First-principles data

r²SCAN+rVV10 predicts that a single layer of SnS-type SnTe (uniform polarization reversal at fixed lattice, s is the path length over all atoms) (remark: not checked against measurements) has an armchair-direction polar displacement of the metals at reaction coordinate s = 0.06 Å of 0.19 Å, an armchair-direction polar displacement of the metals at reaction coordinate s = 0.12 Å of 0.14 Å, an armchair-direction polar displacement of the metals at reaction coordinate s = 0.18 Å of 0.10 Å, an armchair-direction polar displacement of the metals at reaction coordinate s = 0.23 Å of 0.05 Å and an armchair-direction polar displacement of the metals at reaction coordinate s = 0.29 Å of 0.00 Å.